Within r2SCAN+rVV10 with HSE06 band edges, rhombohedral NaNO3 (10-14)/tetragonal CuGaS2 (110) is found to have a VBO (NaNO3 − CuGaS2) of -3.09 eV and a CBO (NaNO3 − CuGaS2) of -0.139 eV. face-centered cubic Al (110)/orthorhombic V2MoO8 (010) was studied in r2SCAN+rVV10, where its shortest nearest-neighbor distance across the interface equals 1.87 Å and its interfacial dipole equals -1.83 eV. Within r2SCAN+rVV10, R-3c PrAlO3(11-20) on I-42d CuGaS2(110) is found to have a work of interfacial separation of 1.38 J/m2, a shortest nearest-neighbor distance across the interface of 1.89 Å and an interfacial dipole of -1.03 eV. In0.5Ga0.5P/In0.0625Al0.6875Ga0.25As0.125P0.875 on GaAs(001) was studied in HSE06 + SOC, where its CBO (In0.0625Al0.6875Ga0.25As0.125P0.875 − In0.5Ga0.5P) equals -0.255 eV, its VBO (In0.5Ga0.5P − In0.0625Al0.6875Ga0.25As0.125P0.875) equals 0.195 eV, its calculated energy gap of In0.5Ga0.5P equals 1.94 eV and its calculated energy gap of In0.0625Al0.6875Ga0.25As0.125P0.875 equals 1.88 eV.